Computed values

ScAlN$_{2}$(10$\bar{1}$0) surface in R$\bar{3}$m, 3.5 Å film; HSE06; EA: 2.39 eV